| compound | system | method | remark | closest Mo···Co contact, Mo of the molecule to Co of the surface [angstrom] | closest O···Co contact, O of the molecule to Co of the surface [angstrom] | closest F···Co contact, F of the molecule to Co of the surface [angstrom] | maximum relative elongation of the molecule's Mo–O bonds on adsorption [%] | net QTAIM (Bader) charge of the adsorbed species [e] |
|---|---|---|---|---|---|---|---|---|
| clean Co(0001) surface | MoOF4 adsorbed, 0.84 nm² supercell | r2SCAN+rVV10 | the adsorbed molecule has a nearly broken bond | 2.36 | 1.94 | 2.03 | 23 | -1.52 |